Ti6Sb2S (#189) by r2SCAN meta-GGA -> magnetisation 0.054 T, spin polarisation at Fermi level 3 %
GaPt6Mn5 (#71) by r2SCAN meta-GGA -> magnetisation 0.29 T, spin polarisation at Fermi level 0.0 %
In3Y5Sr (#193) by r2SCAN meta-GGA -> magnetisation 0.077 T, spin polarisation at Fermi level 58 %
AuNiV4C2 (#187) by r2SCAN meta-GGA -> magnetisation 0.026 T, spin polarisation at Fermi level -11 %